Computed values

- hexagonal TaN in P$\bar{6}$m2, No. 187, (10$\bar{1}$0) cleavage through a layer of substitutional Pt on Ta sites, WC structure type, 2.95 Pt/nm² = 1 per 4 primitive 2D cells, no net cell charge, interplanar spacing at the cut 1.70 Å, terminations N and Ta on the two faces: r2SCAN (remark: not checked against measurements; r2SCAN probably overstates the clean faces' magnetism) change in rigid work of separation per Pt atom relative to the pure crystal -4.89 eV, critical cleavage stress σ$_{c}$ for rigid separation 42.0 GPa, relative change in cohesive strength (peak traction) vs. the pure crystal -33.3 %